LDA gives Mg2Co2Si (P4/mbm) (remark: doubtful: it includes the strain energy of another functional's geometry) a formation energy from the elements of -0.30 eV per atom.
r2SCAN predicts that Sr4Ga3Ge (Pmm2) has an a-axis length of 4.358 angstrom, a cell length b of 4.749 angstrom and a lattice parameter c of 11.83 angstrom.